Simulation summary

crystal, space group, case, functional, remark, result
clean (100)-oriented TiN surface, -, "MoCl5 adsorbed on a full inhibitor layer of hexafluoroacetylacetone (enol) (bound by Hhfac → C5HO2F6* + ½ H2; 2.8 per nm²), 1.78 nm² cell", transition-state theory on optB88-vdW//r2SCAN+rVV10, "not checked against measurements; the adsorbed precursor is ionized, so this holds only at about one per cell; with estimated vibrations", kB T² d ln k_des/dT for molecular desorption at 400 °C 0.67 eV; log10 of the first-order rate constant for molecular desorption in s⁻¹ at 250 °C 10.3; log10 of the first-order rate constant for molecular desorption in s⁻¹ at 400 °C 11.8; log10 of the first-order rate constant for molecular desorption in s⁻¹ at 550 °C 12.7
quartz (SiO₂), P3₂21, "silver interstitial (Agᵢ), charge +2, spin 1/2, about C2 symmetry, nucleus: Ag with 6 O at 2.06 to 2.50 Å, part of the defect and with the most spin", HSE06, -, net spin within the atom's Voronoi cell 0.546 electrons; local s-channel spin population (PAW-sphere projection) 0.008 electrons; p-orbital spin population in the atom's PAW sphere -0.004 electrons; d-orbital spin population in the atom's PAW sphere 0.527 electrons
a-Al₂O₃ with an OH site density of 7.2 sites/nm², -, "inhibitor layer of acetic acid (bound by AcOH + OH* → C2H3O2* + H2O), 1.11 nm² cell", r2SCAN+rVV10, this method missed its lab check on layers' densities and losses; one patch of a glass that a learned potential made; the full layer is unfavourable at 200 °C and 100 Pa; the slab has a lower form, reaction energy per additional molecule on increasing the coverage from 4.5 to 5.4 nm⁻² 0.15 eV; reaction energy per additional molecule on increasing the coverage from 5.4 to 6.3 nm⁻² 0.32 eV
"HfO₂ in the antipolar orthorhombic phase, space group Pbca (No. 61)", -, "clamped to the polar phase's (011) plane at +2% biaxial strain, in its own lowest orientation", r2SCAN+rVV10, not checked against measurements, smallest of the three pseudocubic lattice parameters 4.996 Å; intermediate edge length of the pseudocubic cell 5.067 Å; longest pseudocubic lattice parameter 5.336 Å
parallel bilayer of WS2 on MoS2 sliding from AbA BcB to AbA CaC stacking, -, "sites lettered from the bottom, anions in capitals, strained to a common lattice", rev-vdW-DF2, not checked against measurements; sensitive to the choice of valence shells, interlayer binding energy for AbA CaC stacking 22.41 meV/Å²; sliding energy barrier from AbA CaC stacking 16.26 meV per unit cell; sliding energy barrier per unit area from AbA CaC stacking 1.873 meV/Å²; sliding barrier (out of AbA BcB stacking) 15.27 meV per unit cell; maximum interlayer shear stress for sliding out of AbA CaC stacking 515 MPa
"In-Ga-Zn oxide (amorphous, 2:1:3 metal atomic ratio)", -, "O atom (bonded to 2 In and 2 Zn; 3.42 Å from the defect) at an O vacancy holding one H (charge +1; as H on metal; the missing O was bonded to 2 In and 2 Zn; nearest metals In at 1.9 Å, Zn at 1.9 Å, In at 2.4 Å, Zn at 2.4 Å and Zn at 3.7 Å)", r2SCAN, "not checked against measurements; a learned potential made the glass; without the cell's charged background, about 0.2 eV higher per unit of positive charge; with the core hole its sign may differ", "ΔEB(O 1s, initial state) with respect to the pristine-film O average -0.50 eV; ΔEB(O 1s, initial state) with respect to the same site in the defect-free cell -0.02 eV"
4H-SiC, -, "cobalt interstitial (Coᵢ), 4H polytype, charge +1, spin 1, about C3v symmetry, nucleus: Co with 6 C at 2.12 to 2.29 Å and 6 Si at 2.12 to 2.53 Å, part of the defect and with the most spin", r2SCAN on HSE06 geometries, "transition-metal guests' couplings missed their lab check; the orbital term is left out, and may be large; in a test radical the isotropic part was over 25% off the all-electron value", isotropic hyperfine coupling constant of ⁵⁹Co -131 MHz; axial part (A∥ − A_iso)/2 of the ⁵⁹Co hyperfine coupling -3.35 MHz
non-crystalline InGaZnO₄, -, "O atom (bonded to 1 In, 1 Ga and 1 Zn; 3.35 Å from the defect) at an O vacancy holding one H (charge +1; as H on metal; the missing O was bonded to 1 In, 2 Ga and 1 Zn; nearest metals Ga at 1.9 Å, Zn at 2.1 Å, In at 2.3 Å, Ga at 2.5 Å and Ga at 2.9 Å)", r2SCAN, such values missed their lab check; a learned potential made the glass, ¹⁷O quadrupolar coupling constant C_Q 5.47 MHz; quadrupole asymmetry parameter η 0.31
amorphous In-Ga oxide (In:Ga = 1:2), -, "Ga atom (neighbours O at 1.80, 1.83, 1.87 and 1.92 Å; nearest metal Ga at 2.93 Å; 1.91 Å from the defect) at an O vacancy (charge +2; the missing O was bonded to 1 In and 2 Ga; nearest metals Ga at 1.7 Å, Ga at 1.9 Å, In at 2.2 Å, In at 3.2 Å and Ga at 3.5 Å)", r2SCAN, "not checked against measurements; a learned potential made the glass; without the cell's charged background, about 0.2 eV higher per unit of positive charge; with the core hole its sign may differ", "ΔEB(Ga 1s, initial state) with respect to the pristine-film Ga average 0.34 eV; ΔEB(Ga 1s, initial state) with respect to the same site in the defect-free cell 0.23 eV"
gas-phase ion-pair dissociation e⁻ + RuI₂(CO)₂ → RuI(CO)₂⁺ + I⁻ + e⁻, -, -, ωB97M-V//ωB97X-D3(BJ), not checked against measurements, minimum energy thermochemically required for the reaction at 0 K 7.32 eV
gas-phase reaction Mo(C4H6)(CO)4 → Mo(CO)4 + butadiene, -, C4H6: butadiene, CCSD(T)//PBE0-D3(BJ), not checked against measurements, bond dissociation energy at 298 K (as an enthalpy) 217.3 kJ mol⁻¹
diamond cubic Si, Fd-3m, "interstitial Zr, net spin 2 μB at charge +2 and 3 μB at charge +1", HSE06, the spin is unsure; such values missed their lab check, luminescence band width at 0 K for capture of an electron by the defect with charge +2 0.10 eV; free-to-bound emission linewidth at 0 K (hole capture in charge state +1) 0.11 eV
bare Cu(111) vs. a-HfO₂ (6.7 OH/nm²), -, "initial uptake of dichlorobis(cyclopentadienyl)hafnium after the inhibitor acetylacetone (enol) (100 Pa; a layer with a one-molecule gap in each cell wherever it stays), precursor at 10 Pa", transition-state theory on optB88-vdW//r2SCAN+rVV10 (no better than guessing on published processes), "r2SCAN+rVV10 missed its lab check on sticking probabilities; first steps on ideal surfaces, not a film's selectivity; one patch of a glass that a learned potential made; the limits are for a further step that takes 1 s or no time; this approach missed its lab check on selectivity; uptake on Cu(111) is rough; uptake on HfO2 may be too low", "lower bound on the orders of magnitude by which uptake is faster on Cu(111) than on HfO₂ at 150 °C -0.9; lower bound on the orders of magnitude by which uptake is faster on Cu(111) than on HfO₂ at 250 °C -3.1; lower bound on the orders of magnitude by which uptake is faster on Cu(111) than on HfO₂ at 350 °C -2.9; upper limit of the common logarithm of the uptake rate on Cu(111) divided by that on HfO₂, 150 °C 13.4; upper limit of the common logarithm of the uptake rate on Cu(111) divided by that on HfO₂, 250 °C 13.1; upper limit of the common logarithm of the uptake rate on Cu(111) divided by that on HfO₂, 350 °C 13.0"
tetragonal GeO₂, -, "vacancy–aluminum defect pair (VO–AlGe), charge -1, atom: Al with 5 O at 1.78 to 1.86 Å, part of the defect", HSE06 ΔSCF on r2SCAN geometries, "such values missed their lab check, which had only other elements", Al 2p core-level binding energy shift relative to substitutional Al on the Ge site in charge state -1 0.26 eV
decomposition of adsorbed Mo(C₆H₆)(CO)₂ to adsorbed Mo(CO)₂ and adsorbed C₆H₆ on the Mo(110) surface, -, -, r2SCAN+rVV10//rev-vdW-DF2, this method puts whole depositions too far uphill, "reaction energy relative to isolated adsorbed species, without coadsorbate interactions -0.17 eV"
"In-Ga-Zn oxide (amorphous, 10:1:1 metal atomic ratio)", -, "O atom (bonded to 3 In at 2.01 to 2.10 Å), defect-free, quenched sample 2", LAK on r2SCAN geometries, such values missed their lab check; a learned potential made the glass, ¹⁷O quadrupolar coupling constant C_Q 4.76 MHz
surface reaction C₂H₂_ads → CHC_ads + H_ads on single-crystal Ru(0001), -, -, rev-vdW-DF2, not checked against measurements, "reaction energy relative to isolated adsorbed species, without coadsorbate interactions -0.07 eV"
YNi₄B, P6/mmm, -, PBEsol, not checked against measurements, "a-axis ρ₀λ figure of merit in the constant-mean-free-path approximation 23.7 ×10⁻¹⁶ Ω m²; (ρ₀λ)_c, constant mean free path 9.03 ×10⁻¹⁶ Ω m²; (ρ₀λ)_avg, average over transport directions, constant mean free path 15.4 ×10⁻¹⁶ Ω m²"
bct In, -, r2SCAN structure, r2SCAN + Boltzmann transport with a constant mean free path, "this method missed its lab check; the mean Hall coefficient's sign depends on the scattering that is assumed; the bands' parts of the mean Hall coefficient nearly cancel, so unequal scattering could change even its sign", "ordinary Hall coefficient for B ∥ a and ωcτ ≪ 1 at 295 K (RH < 0 for electrons) -0.334 ×10⁻¹⁰ m³/C; weak-field ordinary Hall constant at 295 K for a c-axis field (positive if hole-like) 0.959 ×10⁻¹⁰ m³/C; ordinary Hall coefficient R0 in the weak-field limit at 295 K, averaged over directions (negative for electron-like carriers) 0.097 ×10⁻¹⁰ m³/C"
hydroxylated monoclinic ZrO₂(1̄11) surface with a bridging OH density of 4.5 nm⁻², -, "reaction O-Zr(C5H5)(NMe2)2* → O-Zr(C5H5)(NMeCH2)* + HNMe2 (hydrogen transfer between ligands; following O-H* + ZrCp(NMe2)3 → O-Zr(C5H5)(NMe2)2* + HNMe2; the grafted Zr is bonded to two O of the surface), 1.33 nm² cell", HSE06-D3(BJ)//r2SCAN+rVV10, not checked against measurements, "reaction energy ΔEr to the isolated products 2.32 eV; E_rxn to the isolated products, best site sampled 1.81 eV; reaction energy to the adsorbed products, before desorption 1.75 eV; ΔE_des of the gaseous product 0.57 eV"
GaN(101̄0) (clean surface), -, "N atom (in C6H18HfN3; bonded to 2 C and Hf) of the adsorbed product of the step Hf(NMe2)4 → Hf(NMe2)3* + NMe2*, coverage 1.01 per nm²", r2SCAN ΔSCF on r2SCAN+rVV10 geometries, "its lab check passed, but had no case like this; the product may have lower forms", "N 1s core ionization energy (relative to the vacuum level of the surface with no adsorbate, calibrated using one experimental peak) 403.31 eV; N 1s binding energy shift relative to the substrate peak 1.52 eV; N 1s CLS in the initial-state approximation, relative to the substrate peak 0.54 eV; final-state (screening) contribution to the N 1s binding energy shift from the substrate line 0.98 eV"
pristine tungsten (110) substrate, -, "surface W atom (bonded to 10 W, and to Mo of the adsorbate; 0.1 Å below the adsorbate-free surface's top heavy atom) beside intact adsorbed MoO2Cl2, coverage 0.88 per nm²", r2SCAN on r2SCAN+rVV10 geometries, "partly dissociated, with a bond stretched by over 18%; at best metastable, as a reacted form is lower", "Bader atomic charge q(W) in the electronic ground state 0.03 e; Bader charge on W in the core-hole state, including the charge of the hole -0.57 e"
clean AlN(10-10), -, "band of the N-H stretch of weakly hydrogen-bonded NH2 bonded to Al and N (one mode per cell) at the reacting site after the step N2H4(g) → N2H3* + H* (at two bonded surface atoms (bare Al and bare N)), 1.2 nm² cell", rev-vdW-DF2, the product may have lower forms, harm. freq. 3087 cm-1
zinc-blende SiGe, F-43m, "S on Si's site, an ordered alloy, in its lowest form at each charge", r2SCAN, not checked against measurements, "triply degenerate eigenvalue of the elastic dipole tensor (q = 0, > 0 for dilatation of the crystal) 2.5 eV"